Computed values

Crystal, Case, Functional, Remark, ¹³C hyperfine tensor eigenvalue with the smallest absolute value [MHz], ¹³C hyperfine tensor eigenvalue with the second-largest absolute value [MHz], Largest-magnitude principal component of the carbon-13 HFC tensor [MHz], Core spin-polarisation contribution to the ¹³C Fermi contact term [MHz]
3C-SiC, "interstitial H atom, 3C polytype, charge 0, spin 1/2, about Cs symmetry, nucleus: C with 4 Si at 1.88 to 1.89 Å, 3.56 Å from the atom with the most spin, mean of 3 alike", HSE, this charge is never the stable one; the cell is far too small for this state, 22.8, 22.8, 23.1, 0.72